1. Mn3Zr2Si in P63/mmc, No. 194: DFT-r2SCAN (remark: the magnetic order is undecided) net moment 0.0 μB/atom
2. Mo2Ni6As2O17 in R32, No. 155: r²SCAN+U+rVV10 (remark: the magnetic order is undecided) net moment 0.1 μB/atom